Computed values

Cd4Sb2O9 (P-3c1, no. 165), start: r²SCAN by G₀W₀@r²SCAN -> G0W0-corrected r2SCAN minimum direct band gap 2.68 eV, lowest direct bandgap relative to the fundamental bandgap (one-shot GW from r2SCAN) 0.19 eV
YAgS2 (R-3m, no. 166) by G₀W₀@r²SCAN -> G0W0-corrected r2SCAN minimum direct band gap 3.59 eV, lowest direct bandgap relative to the fundamental bandgap (one-shot GW from r2SCAN) 0.27 eV